First-principles data

GeIr2Pt2Si3 (Pm) (uniaxial strain ε = +2% along [100]) was studied in r2SCAN meta-GGA, where its lattice constant a equals 5.591 Å, its b-axis lattice constant equals 3.565 Å, its c equals 6.076 Å, its ρ equals 12.77 g/cc, its ⟨d_NN⟩ equals 2.415 Å and its minimum first-shell distance around Ir equals 2.389 Å.
Ti4CoAl7 (Pmmm) was studied in r2SCAN meta-GGA (remark: not the ground state), where its DOS within ~0.4 eV of E_F equals 0.520 states/eV per atom, its spin polarization P close to the Fermi level equals -9.56 % and its highest spin moment of any atom equals 1.689 Bohr magnetons.